crystal & system & method & remark & cross section at the 1st of 4 maxima in the O K-edge NEXAFS spectrum [Mb] & O K-edge absorption cross section at the 2nd of 4 peaks [Mb] & photoabsorption cross-section σ at the 3rd of 4 O K-edge peaks [Mb] & O K-edge NEXAFS peak height (absolute cross section, 4th of 4 peaks) [Mb] \\
\hline
InGaZnO₄ with an amorphous structure & O atom (neighbours Zn at 1.89 Å (which has 4 O), In at 2.14 Å (6 O), Zn at 2.20 Å (5 O), In at 2.21 Å (6 O)), defect-free quenched configuration #3, spectral broadening 1 eV, measured ZnO peak used as the energy calibration standard & r2SCAN with a full core hole & not checked against measurements; a learned potential made the glass & 0.88 & 0.86 & 0.77 & 0.61 \\